First-principles data

[ωB97M-V/C-PCM//B3LYP-D4] Si–O bond cleavage in SiF₃-OHf(OH)₃ (hafnium silicate cluster model) by H₃PO₄ in aqueous solution, 3 additional explicit water molecules, 1 M etchant, associative mechanism (remark: this method missed its lab check; the metal has fewer neighbors than in many solids, so may react far more easily than its film; the metal may hold too few waters; forms with a further bridge, which can be much lower, were left out): Gibbs free energy barrier at 25 °C (largest rise from the reactants or any preceding minimum) = 61.2 kJ mol⁻¹, log10 of the Eyring rate constant per bond (s⁻¹) at 25 °C and 1 M etchant = 2.1
[DFT-HSE06] zinc-blende InP in F-43m, Ru on In's site, net spin 1 μB at charge 0 and 2 μB at charge -1: mass-weighted lattice relaxation ΔQ between the 0 and -1 charge states = 2.67 amu^½ Å, peak atomic displacement for the 0/-1 charge-state pair = 0.12 Å
[PBEsol ΔSCF on r2SCAN+rVV10 geometries] pristine copper (110) substrate, C atom (in C2H6Al; bonded to 3 H and Al) of the adsorbed product of the step AlMe3 → AlMe2* + Me*, surface concentration Γ = 0.93 nm⁻² (remark: not checked against measurements; the product may have lower forms): ΔBE(C 1s) vs. C bonded to 3 H and Al in AlMe3(g) (adsorbate-free surface work function added) = -1.56 eV
[r2SCAN+rVV10] ScF3(100) at its sixfold site, reaction Sc(NMe2)* + 2 F* → Sc vacancy + ScF2(NMe2)(g) at a top Sc atom (originally bonded to 6 F), 1.62 nm² cell (remark: not checked against measurements; includes a rearrangement of the surface; the vacancy's form may be peculiar to r2SCAN+rVV10): energy cost of releasing the etch product from the surface into the gas phase = 4.68 eV
[harmonic transition-state theory on optB88-vdW//rev-vdW-DF2] Ru(acac)3* + O* → Ru(acac)2* + CH₃C(O)₂CHC(CH₃)O* on Ru(10-11), acac: acetylacetonate (remark: the same calculation in rev-vdW-DF2 missed its lab check on barriers; close to its periodic image, so may depend on the cell's size; the saddle is only one stage's, and another may be higher; the barrier may be far too high, as the path may not begin at the reactant's lowest pose; DFT didn't follow the whole path): log10 of the forward rate coefficient in s⁻¹ per surface site at 200 °C, for unit coverages of the reactants = -6.2, log10 of the forward rate coefficient in s⁻¹ per surface site at 300 °C, for unit coverages of the reactants = -2.7, log10 of the forward rate coefficient in s⁻¹ per surface site at 400 °C, for unit coverages of the reactants = -0.3
[DFT-r2SCAN] amorphous oxide of In and Zn in the atomic ratio 2:1, Zn atom (bonded to 4 O; 3.70 Å from the defect) at interstitial H (charge -1; as H on metal; nearest metals Zn at 1.7 Å, In at 1.9 Å, In at 2.7 Å, In at 3.1 Å and In at 3.2 Å) (remark: not checked against measurements; a learned potential made the glass; usually not the lowest form at this charge; without the cell's charged background, about 0.2 eV higher per unit of positive charge; with the core hole its sign may differ): initial-state Zn 1s core-level binding energy shift relative to the Zn average in the defect-free film = -0.10 eV, initial-state zinc 1s core-electron binding energy minus that of the same atom without the defect = 0.09 eV
[RPBE//rev-vdW-DF2] the reaction RhCp(CO)2* → RhCp(CO)* + CO* on Rh(211) precovered with 1.7 (Cp) per nm², 1.78 nm² cell (remark: the layer rearranges into a higher form than its reference, and a lower one may exist; an adsorbate's ring lies on the surface, and has nearly left its metal; the search may have missed a lower arrangement of the layer): forward activation barrier from the adsorbed reactant = 0.15 eV
[DFT-r2SCAN] amorphous oxide with a metal composition of In:Ga:Zn = 5:1:6, In atom (bonded to 6 O; to 5 O without the defect; 3.69 Å from the defect) at an O vacancy with one H 3.2 Å away (charge -1; as H on metal; the missing O was bonded to 1 In, 1 Ga and 1 Zn; the metals nearest to the vacant site are In at 1.7 Å, In at 2.0 Å, In at 2.3 Å, Zn at 2.3 Å and Zn at 3.7 Å) (remark: not checked against measurements; a learned potential made the glass; the structure isn't a minimum in HSE06; metals trap two of the electrons, and in HSE06 such forms are almost never as stable as charge +1; without the cell's charged background, about 0.2 eV higher per unit of positive charge; with the core hole its sign may differ): initial-state In 1s core-level binding energy shift relative to the In average in the defect-free film = -0.31 eV, initial-state indium 1s core-electron binding energy minus that of the same atom without the defect = -0.35 eV
[harmonic transition-state theory on RPBE//rev-vdW-DF2] iodine loss from adsorbed SiH₂I₂ (SiH₂I₂* → SiH₂I* + I*) on the Si-terminated C54-TiSi₂(111) slab carrying 4.4 preadsorbed CH₃CH(CH₃)O/nm², periodic surface cell of 1.36 square nanometres (remark: the surface itself rearranges; the layer rearranges into a higher form than its reference, and a lower one may exist; the layer has a lower arrangement that the search missed; counts from the reactant's rearranged layer; the top may be too high, as its layer is in a higher form than the reactant's; the search may have missed a lower arrangement of the layer; getting through the layer probably has a higher barrier; no saddle, and the path may rise further): log10 of the reverse rate coefficient in s⁻¹ per surface site at 300 °C, for unit coverages of the reacting species = 9.5
[DFT-HSE06] Al7BN8 in Cm, Ru on Al's site, an ordered alloy, on the 4b site with 4 N neighbours at a mean 1.90 Å, with the pure elements as reservoirs (remark: a hybrid suits this metal reservoir poorly; not checked against measurements): ΔH_f (E_F = E_VBM + E_g/2) = 5.65 eV, most stable charge state with the Fermi level at midgap = 0.00 e, charge-state +3 formation energy (E_F at the VB maximum) = 1.52 eV, charge-state +2 formation energy (E_F at the VB maximum) = 2.00 eV, charge-state +1 formation energy (E_F at the VB maximum) = 3.36 eV, charge-state 0 formation energy (E_F at the VB maximum) = 5.65 eV
[PBEsol on r2SCAN geometries] amorphous HfO₂ initially with 6.7 OH per nm², after 0.8 per nm² of the OH were replaced with Cl, recoil ejection of HfCl from the surface, T = 0 K, supercell area 1.19 nm², outward normal recoil of the whole HfCl species, with its Hf atom 2.19 Å deeper than the topmost atom and 6 Hf–O bonds to the surface (remark: not checked against measurements; a learned potential made the glass): unrelaxed removal energy of neutral HfCl (all atoms fixed) = 20.64 eV
[DFT (LDA)] wurtzite Al₀.₆₇Sc₀.₃₃N co-doped with Hf on 8.33% of cation sites and C on 8.33% of anion sites, unstressed, disorder represented by a single Al₂₈Sc₁₆Hf₄C₄N₄₄ quasirandom cell (remark: the same calculation in r2SCAN+rVV10 missed its lab check): k_t² = 33.0 %
[DFT-PBEsol] the Mo adatom on Si-terminated C11b MoSi2(001), ideal cut, lowest-energy termination (remark: not checked against measurements; its lowest form is Mo on Si's site plus Si adatom; this ideal face wouldn't be stable in equilibrium; may not be converged with the cell's size): E_f,eff (300 °C, stoichiometric bulk reference) = 2.15 eV
[optB88-vdW//rev-vdW-DF2] formation of Mo(NH₃)P(PF₃)₃* and PF₃* from Mo(NH₃)P(PF₃)₄* on the Mo/N-terminated (001) facet of β-phase Mo₂N (remark: the same calculation in rev-vdW-DF2 missed its lab check): forward activation barrier from the adsorbed reactant = 0.80 eV
[harmonic transition-state theory on optB88-vdW//rev-vdW-DF2] surface reaction ScI₂* + H* → ScI* + HI* on ScSi(010) (setting c < a < b) with a mixed Sc/Si surface termination (remark: the same calculation in rev-vdW-DF2 missed its lab check on barriers; close to its periodic image, so may depend on the cell's size; a lower minimum lies just before the saddle; no saddle, and the path may rise further): log10 of the forward rate coefficient in s⁻¹ per surface site at 200 °C, for unit coverages of the reactants = -19.7, log10 of the forward rate coefficient in s⁻¹ per surface site at 300 °C, for unit coverages of the reactants = -13.7, log10 of the forward rate coefficient in s⁻¹ per surface site at 400 °C, for unit coverages of the reactants = -9.6
[RPBE on r2SCAN geometries] rhodium monosilicide (RhSi) in Pnma, No. 62, Mn(Si), rich limits from the elemental reference phases or the onset of spontaneous vacancy formation, neglecting secondary compound phases (remark: not checked against measurements): solution energy of Mn under Rh-rich conditions, relative to bulk Mn = 0.59 eV, solution energy of Mn under Si-rich conditions, relative to bulk Mn = 2.17 eV
[DFT-r2SCAN] alpha-Al2O3 in R-3c, interstitial Ni, net spin 1 μB at charge -1 and 0 μB at charge -2 (remark: one charge is never the lowest (negative U); such values missed their lab check): Franck–Condon relaxation energy in charge state -1 after a vertical transition from charge state -2 = 1.84 eV
[DFT-r2SCAN] amorphous oxide with a metal composition of In:Ga:Zn = 4:2:3, O atom (bonded to 3 In; 2.69 Å from the defect) at an O vacancy holding one H (charge -1; as H on metal; the missing O was bonded to 1 In, 1 Ga and 2 Zn; nearest metals Zn at 1.6 Å, Ga at 1.7 Å, Zn at 2.0 Å, In at 2.6 Å and Zn at 3.2 Å) (remark: such values missed their lab check; a learned potential made the glass; it may ionize in a larger cell; metals trap two of the electrons, and in HSE06 such forms are almost never as stable as charge +1): ¹⁷O quadrupole coupling constant (C_Q) = 5.80 MHz, quadrupolar asymmetry = 0.27
[rev-vdW-DF2] an adatom of Ni on free-standing monolayer antimonene (buckled honeycomb) (remark: not checked against measurements): neutral defect formation energy referenced to fcc Ni = 0.79 eV
[DFT-r2SCAN] platinum dialuminide (PtAl₂) in Fm-3m, No. 225, Hf(Pt) (remark: not checked against measurements): heat of solution of hafnium (references: bulk Hf and bulk Pt) = 4.89 eV
[HSE06 on r2SCAN+rVV10 geometries] Al- and Ta-codoped o-HfO₂ (Pca2₁), Al at 6.25% and Ta at 6.25% of the cation sublattice, epitaxially strained to the (001) plane of the polar phase at +2% biaxial strain, in its own lowest-energy orientation, single Hf₂₈Al₂Ta₂O₆₄ SQS (remark: not checked against measurements): calculated VBM–CBM gap (counting any defect levels) = 5.5 eV
[r2SCAN+rVV10] GeSe in non-crystalline form, reaction Ge-Ge + CH3OH → Ge-OCH3 + H-Ge of one molecule with one Ge-Ge bond, at one 2.47 Å bond picked as typical, with the attacked Ge bonded to 2 Se and 2 Ge, and the leaving Ge to 2 Se and 2 Ge at angles of 91°, 102° and 151° to the bond, before the molecule comes (remark: a learned potential made the glass): net charge on the attacked Ge by Bader partitioning = 0.53 e, Bader charge on the leaving Ge atom = 0.52 e
[r2SCAN on HSE06 geometries] zirconium(IV) silicate (ZrSiO₄) in I4₁/amd, No. 141, La(Zr)–Hᵢ complex, charge +2, spin 1, about C1 symmetry, nucleus: O with 1 Si at 1.64 Å and 2 Zr at 2.15 to 2.79 Å, with the most spin (remark: the defect's images may have set the spin's place; in a test radical the isotropic part was over 25% off the all-electron value): isotropic hyperfine parameter a for ¹⁷O = -33.0 MHz, ¹⁷O dipolar hyperfine coupling T (A∥ = a_iso + 2T) = -42.7 MHz
[DFT-r2SCAN] amorphous oxide of Ga and Zn in the atomic ratio 1:1, O atom (bonded to 1 Ga and 3 Zn; 2.89 Å from the defect) at interstitial H (charge -1; as a hydroxyl; nearest metals Zn at 2.5 Å, Ga at 2.5 Å, Zn at 2.5 Å, Ga at 2.6 Å and Ga at 3.0 Å) (remark: such values missed their lab check; a learned potential made the glass; metals trap two of the electrons; includes a lasting rearrangement of the glass): ¹⁷O quadrupole coupling constant (C_Q) = 4.62 MHz, quadrupolar asymmetry = 0.66